formula & case & functional & remark & shortest Mo–O bond [angstrom] & length of the longest molybdenum–oxygen bond [angstrom] & shortest Mo–Cl bond [angstrom] & length of the longest molybdenum–chlorine bond [angstrom] & Mo(adsorbate)-N(surface) bond distance [angstrom] & vertical distance above the highest heavy atom of the adsorbate-free surface [angstrom] \\
\hline
bare AlN(10-10) & Mo atom (bonded to 2 O and 2 Cl, and to N of the surface) of intact adsorbed MoO2Cl2, coverage 1.08 per nm² & r2SCAN+rVV10 & partly dissociated, with a bond stretched by over 18%; at best metastable, as a reacted form is lower & 1.67 & 1.78 & 2.27 & 2.80 & 1.94 & 2.0 \\